Calculated properties

Compound & System & Theory & Remark & Result \\
\hline
aqueous cleavage of the Ge-H bond of GeH(GeH3)2-H (a cluster model of germanium) by HF with HCl & explicit solvation by 3 extra waters, 1 molar etchant in preassociated form, direct channel, not via an adduct & ωB97M-V/SMD//B3LYP-D4 & this method missed its lab check; ωB97M-V's barriers for Ge and SiGe are far above those from measured etch rates & Gibbs energy barrier at 25 °C (largest rise from the reactants or any minimum reached first) 120.6 kJ/mol; log10 of the Eyring rate per bond in s⁻¹ (25 °C, 1 mol/L of preassociated etchant) -8.3 \\
the aqueous cleavage of the Si-O bond of Si(OH)-O at a bridgehead of the cage Si(OSiH2O)3SiH (a cluster model of SiO2) by acid hydrolysis with H3O⁺ & 3 further explicit waters, etchant at 1 mol/L, an alternative to the lowest path found, associative path & ωB97M-V/C-PCM//B3LYP-D4 & this method missed its lab check; probably too high, as the hydronium must stay beside the bond & Gibbs energy barrier at 25 °C (largest rise from the reactants or any minimum reached first) 98.2 kJ/mol \\
the aqueous cleavage of the B-O bond of B(OH)2-OSi(OH)3 (a cluster model of borosilicate glass) by HF with H3O⁺ & 3 further explicit waters, etchant at 1 mol/L, its parts already together, associative path & r2SCAN-D4/SMD//B3LYP-D4 & this method missed its lab check & Gibbs energy barrier at 25 °C (largest rise from the reactants or any minimum reached first) 43.2 kJ/mol; log10 of the Eyring rate per bond in s⁻¹ (25 °C, 1 mol/L of preassociated etchant) 5.2 \\
hydrolysis of the Ge–Si bond in the SiGe cluster model GeH(SiH$_3$)(OH)-SiH$_3$ by H2O in aqueous solution & alternative direct route with no adduct rather than the lowest route found, in neat water with 3 additional explicit waters & ωB97M-V/SMD//B3LYP-D4 & this method missed its lab check; rough, as a constrained structure stands in for a saddle; ωB97M-V's barriers for Ge and SiGe are far above those from measured etch rates & Gibbs energy barrier at 25 °C (largest rise from the reactants or any minimum reached first) 169.0 kJ/mol \\
aqueous cleavage of the Al-N bond of [Al(OH)3-NH2]⁻ (a cluster model of AlN in an alkali) by water & hydrolyzed in pure water, 3 more waters included explicitly & r2SCAN-D4/SMD//B3LYP-D4 & this method missed its lab check; the metal has fewer neighbors than in many solids, so may react far more easily than its film; the metal may hold too few waters; ωB97M-V's barriers on metals are below measured ones & Gibbs energy barrier at 25 °C (largest rise from the reactants or any minimum reached first) 9.4 kJ/mol; log10 of the Eyring rate per bond in s⁻¹ (25 °C, in pure water) 11.2 \\
wet-etch reaction in which liquid water breaks the Si-Si bond of silicon modeled as a Si(SiH$_3$)$_3$-SiH$_3$ cluster & alternative direct route with no adduct rather than the lowest route found, in neat water with 3 additional explicit waters & ωB97M-V/SMD//B3LYP-D4 & this method missed its lab check & Gibbs energy barrier at 25 °C (largest rise from the reactants or any minimum reached first) 156.6 kJ/mol \\
aqueous cleavage of the Si-O bond of Si(OH)2-O in the ring Si(OH)2O(Si(OH)2O) (a cluster model of strained SiO2) by OH⁻ & 1 M etchant, 3 more waters treated explicitly, associative channel, distinct from the lowest-lying path found & ωB97M-V/SMD//B3LYP-D4 & this method missed its lab check & Gibbs energy barrier at 25 °C (largest rise from the reactants or any minimum reached first) 47.0 kJ/mol \\
the aqueous cleavage of the Ge-Si bond of Ge(SiH3)2F-SiH3 (a cluster model of SiGe) by F⁻ & 3 further explicit waters, etchant at 1 mol/L, an alternative to the lowest path found, associative path & r2SCAN-D4/SMD//B3LYP-D4 & this method missed its lab check; rough, as a constrained structure stands in for a saddle; ωB97M-V's barriers for Ge and SiGe are far above those from measured etch rates & Gibbs energy barrier at 25 °C (largest rise from the reactants or any minimum reached first) 145.4 kJ/mol \\
OH⁻-induced Ga–O cleavage of the anionic gallium silicate cluster model [Ga(OH)$_3$-OSi(OH)$_3$]⁻ in water & with 3 extra water molecules treated explicitly, 1 mol L⁻¹ etchant, via hydrolysis & ωB97M-V/C-PCM//B3LYP-D4 & this method missed its lab check; continuum solvation is poor at so high a charge; the metal has fewer neighbors than in many solids, so may react far more easily than its film; the metal may hold too few waters; ωB97M-V's barriers on metals are below measured ones; forms with a further bridge, which can be much lower, were left out & Gibbs energy barrier at 25 °C (largest rise from the reactants or any minimum reached first) 36.3 kJ/mol; log10 of the Eyring rate per bond in s⁻¹ (25 °C, 1 mol/L of etchant) 6.4 \\
the aqueous cleavage of the Ge-Si bond of GeH2(OH)-SiH3 (a cluster model of SiGe) by HF2⁻ & 3 further explicit waters, etchant at 1 mol/L, direct path with no adduct & LC-ωPBE-D3(BJ)/SMD//B3LYP-D4 & this method missed its lab check; ωB97M-V's barriers for Ge and SiGe are far above those from measured etch rates & Gibbs energy barrier at 25 °C (largest rise from the reactants or any minimum reached first) 161.1 kJ/mol; log10 of the Eyring rate per bond in s⁻¹ (25 °C, 1 mol/L of etchant) -15.4 \\
the aqueous cleavage of the Si-N bond of Si(NH2)3-NH2 (a cluster model of silicon nitride) by HF2⁻ & 3 further explicit waters, etchant at 1 mol/L, an alternative to the lowest path found, associative path & LC-ωPBE-D3(BJ)/SMD//B3LYP-D4 & this method missed its lab check; ωB97M-V's Si-N barriers are far below those from measured etch rates & Gibbs energy barrier at 25 °C (largest rise from the reactants or any minimum reached first) 42.0 kJ/mol \\
the aqueous cleavage of the Ge-Ge bond of GeH2F-GeH3 (a cluster model of germanium) by OH⁻ & 3 further explicit waters, etchant at 1 mol/L, associative path & PBE0-D3(BJ)/SMD//B3LYP-D4 & this method missed its lab check; ωB97M-V's barriers for Ge and SiGe are far above those from measured etch rates & Gibbs energy barrier at 25 °C (largest rise from the reactants or any minimum reached first) 75.5 kJ/mol; log10 of the Eyring rate per bond in s⁻¹ (25 °C, 1 mol/L of etchant) -0.4 \\
GeH$_2$(OH)-GeH$_3$ + H$_2$O$_2$ reaction in water (Ge–Ge bond oxidation, Ge cluster model) & stepwise oxidative pathway, 1 M etchant, 3 added explicit waters & ωB97M-V/C-PCM//B3LYP-D4 & this method missed its lab check; ωB97M-V's barriers for Ge and SiGe are far above those from measured etch rates & Gibbs energy barrier at 25 °C (largest rise from the reactants or any minimum reached first) 151.5 kJ/mol; log10 of the Eyring rate per bond in s⁻¹ (25 °C, 1 mol/L of etchant) -13.7 \\
the aqueous cleavage of the Si-O bond of Si(OSiH3)2(SiH3)-OSiH3 (a cluster model of silicon's native oxide) by F⁻ & 3 further explicit waters, etchant at 1 mol/L, associative path & PBE0-D3(BJ)/SMD//B3LYP-D4 & this method missed its lab check & Gibbs energy barrier at 25 °C (largest rise from the reactants or any minimum reached first) 74.8 kJ/mol; log10 of the Eyring rate per bond in s⁻¹ (25 °C, 1 mol/L of etchant) -0.3 \\
NH$_4$⁺-assisted cleavage by F⁻ of the Si–O bond in a Si(OH)$_3$-OSiH$_3$ cluster representing SiO$_2$ in water & 3 extra explicit H2O, [preassociated etchant] = 1 M, associative mechanism & ωB97M-V/SMD//B3LYP-D4 & this method missed its lab check & Gibbs energy barrier at 25 °C (largest rise from the reactants or any minimum reached first) 59.9 kJ/mol; log10 of the Eyring rate per bond in s⁻¹ (25 °C, 1 mol/L of preassociated etchant) 2.3 \\
H$_3$PO$_4$-mediated hydrolytic scission of the Si–O bond in aqueous Si(OH)$_3$-OTi(OH)$_3$ (a molecular model of titanium silicate) & 1 M etchant, 3 more waters treated explicitly, associative channel, distinct from the lowest-lying path found & ωB97M-V/SMD//B3LYP-D4 & this method missed its lab check; the metal has fewer neighbors than in many solids, so may react far more easily than its film; the metal may hold too few waters; forms with a further bridge, which can be much lower, were left out & Gibbs energy barrier at 25 °C (largest rise from the reactants or any minimum reached first) 87.7 kJ/mol \\